DFT results

Task: estimate the optB86b-vdW result for Pb3STe3Zn (Amm2) (remark: doubtful: it includes the strain energy of another functional's geometry).
Answer: formation energy -0.39 eV per atom

Q: What does DFT (PBEsol) give for Cu4Mg2SiGeS8 (Pm)?
A: The formation energy is -0.70 eV per atom.

Q: What does DFT (r2SCAN) give for AlAsIn2P2 (I-4m2)?
A: The formation energy is -0.47 eV per atom.

Q: What does r2SCAN-L give for C2SSbZr4 (P-6m2)?
A: The formation energy is -1.19 eV per atom.

Q: What does PET-OMAD-S (machine-learned potential) give for As4Ga2Sr3 (C2/m)?
A: The formation energy is -0.83 eV per atom.

Q: What does hybrid DFT (HSE06) give for Hf4PbGe (I422)?
A: The formation energy is -0.36 eV per atom.

Q: What does hybrid DFT (HSE06) give for MoPtNi2 (I4/mmm)?
A: The formation energy is -0.04 eV per atom.

Task: estimate the PET-OMat-S (machine-learned potential) result for TiAlC2 (P4/mmm).
Answer: formation energy -0.11 eV per atom

Q: What does RPA@r2SCAN give for CuPPd (F-43m)?
A: The formation energy is -0.16 eV per atom.

Q: What does SCAN+rVV10 give for Cu5Ti (F-43m)?
A: The formation energy is -0.04 eV per atom.

Task: estimate the DFT-LDA result for Cl4CsIn2Tl (P2/m) (remark: doubtful: it includes the strain energy of another functional's geometry).
Answer: formation energy -1.17 eV per atom

Q: What does optB88-vdW give for Al2AsGa3P4 (R3m) (remark: doubtful: it includes the strain energy of another functional's geometry)?
A: The formation energy is -0.51 eV per atom.

Task: estimate the r2SCAN+rVV10 result for Cr2F6Sr (P-31m).
Answer: formation energy -3.10 eV per atom

Q: What does DFT-LDA give for N6Sr (Fddd) (remark: doubtful: it includes the strain energy of another functional's geometry)?
A: The formation energy is -0.46 eV per atom.
In experiments on N6Sr (Fddd), the formation enthalpy is 8.8 kJ/mol (298 K).

Task: estimate the DFT (PBEsol) result for CuIO2Sr2 (R-3m).
Answer: formation energy -2.05 eV per atom

Q: What does rev-vdW-DF2 give for As4Ca4CdZn (Cm)?
A: The formation energy is -0.96 eV per atom.

Task: estimate the r2SCAN+D3(BJ)-ATM result for Hf5Te (C2/m).
Answer: formation energy -0.17 eV per atom

Q: What does r2SCAN+rVV10 give for Ag2Al2Sr (I4/mmm) (remark: doubtful: it includes the strain energy of another functional's geometry)?
A: The formation energy is -0.24 eV per atom.

Q: What does hybrid DFT (HSE06) give for LiTe2S (Cm)?
A: The formation energy is -0.29 eV per atom.

Task: estimate the DFT (r2SCAN) result for HgMgP4Si2 (I-4).
Answer: formation energy -0.32 eV per atom

Q: What does SevenNet-l3i5 (machine-learned potential) give for Ag2CdGeTe4 (I-4)?
A: The formation energy is -0.19 eV per atom.

Q: What does DFT (r2SCAN) give for ClO3ScSr2 (P4/nmm)?
A: The formation energy is -3.33 eV per atom.

Q: What does PET-OMAD-S (machine-learned potential) give for CaIr2SiSn (I4mm)?
A: The formation energy is -0.67 eV per atom.

Task: estimate the DFT (PBEsol) result for Hg2MgPbTe4 (I-4).
Answer: formation energy -0.27 eV per atom